{"compound": "clean Si0.5Ge0.5(100) with the p(2×2) buckled-dimer reconstruction", "system": "recoil ejection of Si from the surface, kick along the outward normal to the Si atom, which has 2 Si-Ge and 1 Si-Si bonds to the surface and lies 0.90 Å below the highest atom, 1.22 nm² cell at 0 K, one trajectory after a recoil of 6.718 eV", "method": "r2SCAN molecular dynamics", "rise of the Si (at 8.03 fs) [Å]": 0.54, "rise of the Si (at 16.8 fs) [Å]": 1.07, "rise of the Si (at 24.73 fs) [Å]": 1.51, "rise of the Si (at 35.13 fs) [Å]": 2.04, "rise of the Si (at 47.83 fs) [Å]": 2.55, "rise of the Si (at 65.32 fs) [Å]": 3.07}
{"compound": "bare α-quartz SiO2(0001), closed by siloxane bridges", "system": "recoil ejection of Si from the surface, single trajectory, Si bonded to 4 O atoms of the slab and 0.63 Å lower than the highest atom, given 26.31 eV of kinetic energy along the outward normal, 1.44 nm² supercell, T = 0 K", "method": "r2SCAN molecular dynamics", "rise of the Si (at 4.09 fs) [Å]": 0.54, "rise of the Si (at 8.5 fs) [Å]": 1.07, "rise of the Si (at 12.36 fs) [Å]": 1.52, "rise of the Si (at 17.46 fs) [Å]": 2.05, "rise of the Si (at 23.36 fs) [Å]": 2.59, "rise of the Si (at 29.18 fs) [Å]": 3.03}
{"compound": "H-passivated Si(111) (one H per top-layer Si)", "system": "recoil ejection of Si from the surface, kick along the outward normal to the Si atom, which has 4 Si-Si bonds to the surface and lies 2.26 Å below the highest atom, 1.15 nm² cell at 0 K, one trajectory after a recoil of 13.28 eV", "method": "r2SCAN molecular dynamics", "rise of the Si (at 49.03 fs) [Å]": 3.55, "rise of the Si (at 60.52 fs) [Å]": 4.03, "rise of the Si (at 75.92 fs) [Å]": 4.55, "rise of the Si (at 93.03 fs) [Å]": 5.02, "rise of the Si (at 115.03 fs) [Å]": 5.51}